| Crystal | Symmetry | Case | Method | Remark | Result |
|---|---|---|---|---|---|
| NbSiC2 | P63mc, No. 186 | - | PET-OMAD-S (machine-learned potential) | - | GH 75.96 GPa; polycrystalline Young's modulus (Hill) 201.3 GPa; elastic constant C11 324.0 GPa; elastic constant C12 99.31 GPa; elastic constant C13 138.3 GPa; elastic constant C33 331.5 GPa |
| CoRhMn2 | Fm-3m, No. 225 | - | PET-OMat-S (machine-learned potential) | - | ΔEf -0.1 eV atom⁻¹ |
| GaAlPSb | Pm, No. 6 | superlattice with 2/2 periodicity | PET-OMat-S (machine-learned potential) | - | ΔEf -0.3 eV atom⁻¹ |
| Ti2Hf2CN | P2, No. 3 | superlattice with 2/2 periodicity | LDA | - | volume per atom 14 Å3/atom |
| Ni4Si3Ge | Pm, No. 6 | - | PBEsol | - | N(E) within ~0.4 eV of EF 0.299 states/eV per atom |
| PtSSe | - | 2D sheet, two monolayers stacked with a 180° twist, selenium above selenium | HSE06 | - | calculated band-gap energy 1.3 eV |
| CuNiRh | Imm2, No. 44 | - | PET-OMat-S (machine-learned potential) | - | Debye characteristic temperature from elastic data 378.7 K |
| Bi2Se2Te | - | 2D sheet, bilayer, 0° twist, Se atop Bi | PBE+D3(BJ) | - | bilayer binding energy 0.339 J m⁻² |
| In6As4SbP | P3m1, No. 156 | superlattice with 1/1 periodicity | PBE | doubtful: it includes the strain energy of another functional's geometry | ΔEf -0.2 eV atom⁻¹ |
| Ag3Au3InSn | P-6m2 | 3 + 3 superlattice | r2SCAN | - | ρ_calc 12.72 g/cm³; mean nearest-neighbour distance 2.923 Å; length of lattice vector a 6.059 Å; cell parameter along the c axis 14.15 Å; average distance between Sn and its 12 nearest neighbours 2.998 Å; average distance between In and its 12 nearest neighbours 2.982 Å |
| zirconium ditelluride | - | 2D sheet, bilayer, 0° twist, Te atop Zr | rev-vdW-DF2 | - | calculated band-gap energy 0.0 eV |
| Hf2CN | P4/nmm | 2 + 2 superlattice | PET-OMat-S (machine-learned potential) | - | volume per atom 12 Å3/atom |